crystal; symmetry; functional; formation energy [eV/atom]
C27HfSi26; F-43m, no. 216; r²SCANh; -0.28
HgMg2Se5Zn2; I-4m2, no. 119; r2SCAN; -0.96